Simulation summary

1. cubic cobalt(II,III) oxide: HSE largest single-site spin moment (m_max) 2.652 μ_B [observed: ordered moment = 3.26 μB (spinel, for Co, 4.2 K, Co2+ on tetrahedral A sites)]